First-principles data

1. Cr3GaN (space group Cmcm): PBEsol (remark: doubtful) net spin moment 0.13 μB per atom
2. KTiSe2 (space group C2/c), using the RbTiSe2 cell parameters: LAK net spin moment 0.25 μB per atom
3. Sm4SbSe3 (space group I4/mmm), under biaxial strain of -2% in the (001) plane: r²SCAN (remark: doubtful: the run may have ended in a false, metastable or unconverged electronic or spin state) net spin moment 2.87 μB per atom
4. TiHf2VO8 (space group C222), under biaxial strain of +2% in the (100) plane: WC net spin moment 0.08 μB per atom
5. TiAlTa2O8 (space group P2): WC net spin moment 0.08 μB per atom
6. CuTaVO6 (space group P-1), P-1 ordering, 33% unlike pairs: PBEsol (remark: not the ground state) net spin moment 0.11 μB per atom
7. MnPd8 (space group I4/mmm), under biaxial strain of -0.5% in the (110) plane: HSE06 net spin moment 0.81 μB per atom
8. FeV2TeS5 (space group Cm), using the FeNb2TeS5 cell parameters: rVV10 net spin moment 0.20 μB per atom
9. Co2NiSiO4 (space group Fmm2): PBEsol (remark: doubtful: it relaxed to a cell whose proportions differ from the given one's by over 8%) net spin moment 0.75 μB per atom
10. AgTlMnTe2 (space group F222), under 1.5 GPa pressure: PBEsol net spin moment 0.00 μB per atom
11. CrSI (space group Pmmn): rev-vdW-DF2 net spin moment 1.00 μB per atom
12. MnTiVS4 (space group Cm): HSE06 net spin moment 0.43 μB per atom